Calculated properties

We ran ωB97M-V//r2SCAN+rVV10 on the reaction O-H* + Ru(PhEt)(Et-chd) → O-Ru(PhEt)(Et-chd·H)* (Ru(PhEt)(Et-chd) = (1-ethyl-1,4-cyclohexadiene)(ethylbenzene)ruthenium) on amorphous SiO2 with 4.1 OH per nm² (1.45 nm² cell) (remark: r2SCAN+rVV10 missed its lab check on barriers; a higher saddle may lie on the way; a lower path may exist; an approximate top, which may be no true saddle; one patch of a glass that a learned potential made; the slab has a lower form) and found that its transition-state energy (relative to the separated reactants) is -0.93 eV.